{"compound": "Ge₃Sn₄", "space_group": "C2/m", "method": "r2SCAN", "shortest interatomic distance involving Sn [Å]": 2.824}
{"compound": "CaCu₂Sn₂", "space_group": "C2/m", "method": "r2SCAN", "shortest interatomic distance involving Sn [Å]": 2.595}